When strontium hafnium tin oxide (Sr2HfSnO6) (C2/m, #12) is calculated with PBEsol (remark: doubtful: it includes the strain energy of another functional's geometry), the enthalpy of formation is -2.88 eV per atom.
When the Co-Ag-Cu compound CoAgCu2 (C2/m, #12) is calculated with LDA (remark: doubtful: it includes the strain energy of another functional's geometry), the enthalpy of formation is 0.35 eV per atom.
When rubidium magnesium scandium arsenide (RbMg4ScAs4) (P2/m, #10) is calculated with PBE (remark: doubtful: it includes the strain energy of another functional's geometry), the enthalpy of formation is -0.69 eV per atom.
When ordered Sn0.75Si0.25O2 (R-3, #148) is calculated with PBEsol (remark: doubtful: it includes the strain energy of another functional's geometry), the enthalpy of formation is -1.81 eV per atom.